Simulation summary

Compound; Space group; Case; Method; net unpaired spin on all copper atoms combined [electrons]; net unpaired spin on all hafnium atoms combined [electrons]; net unpaired spin on all oxygen atoms combined [electrons]; net unpaired spin on all tin atoms combined [electrons]
monoclinic hafnium(IV) oxide; No. 14; Sn-for-Hf substitution neighboring interstitial Cu (Sn_Hf–Cu_i), defect charge +2, electron spin 1/2, point symmetry ~C1; PBEsol on HSE06 geometries; 0.52; 0.00; 0.48; 0.00